Ni7Co (#65)
functional: r2SCAN
remark: doubtful: the run may have ended in a false, metastable or unconverged electronic or spin state
magnetic moment: 0.62 μB/atom

BiRu2Mn (#225), in the unit cell of MnRu2Sb
functional: HSE06
magnetic moment: 1.07 μB/atom

PtRh2Co (#119)
functional: SCAN
magnetic moment: 0.67 μB/atom

MnCrCaP2 (#119), biaxial ε_∥ = +1.5%, (100) plane
functional: HSE06
magnetic moment: 1.26 μB/atom

SnMnF6 (#225)
functional: r2SCAN
remark: not the ground state
magnetic moment: 0.62 μB/atom

Zn3CuMgO5 (#44)
functional: PBEsol
magnetic moment: 0.10 μB/atom

Mn3Si (#225), uniaxially strained by -3.6% along [001], zero transverse strain
functional: WC
magnetic moment: 0.33 μB/atom

Mn2InGa (P4/mmm)
functional: PBEsol
magnetic moment: 1.26 μB/atom

InCuFeTi (#216)
functional: OFR2
remark: not the ground state
magnetic moment: 0.36 μB/atom

VMoTi2N4 (#156)
functional: PBEsol
magnetic moment: 0.10 μB/atom

CoIrSc2 (#225)
functional: HISS
magnetic moment: 0.05 μB/atom

Fe2AgAl3 (P4/mmm)
functional: LDA
magnetic moment: 0.10 μB/atom

B2 TiCo (Pm-3m), +4.5% shear strain between [001] and [110]
functional: HSE06
magnetic moment: 0.46 μB/atom

Mn3LiS4F2 (#164), [11-20] axis strained uniaxially by -1%
functional: r²SCAN+rVV10
magnetic moment: 1.20 μB/atom

GaAu2Mn (#225), [110] axis strained uniaxially by +1.2%
functional: SCAN+rVV10
magnetic moment: 1.04 μB/atom

TiWS3Te (#156)
functional: r²SCAN+D3(BJ)
magnetic moment: 0.02 μB/atom

Na2FeO2 (P-3m1)
functional: LDA
remark: not the ground state
magnetic moment: 0.91 μB/atom

CrRu2Ga (Fm-3m)
functional: SCAN
magnetic moment: 0.31 μB/atom

NiBa3O4 (#167)
functional: SOGGA
magnetic moment: 0.25 μB/atom

NiPt2Mg (#65), shear strain of +6.75% between the [010] and [100] directions
functional: LDA
magnetic moment: 0.00 μB/atom

AgMnO2 (C2/m)
functional: r2SCAN
remark: not the ground state
magnetic moment: 1.00 μB/atom

Co2Lu (#141)
functional: HISS
magnetic moment: 0.62 μB/atom

Fe3N (#182)
functional: r2SCAN
magnetic moment: 1.80 μB/atom
expt.: saturation moment per atom 1.49 μB (ε, 298 K)

InTiAl2Sb4 (I-4)
functional: BLYP
magnetic moment: 0.13 μB/atom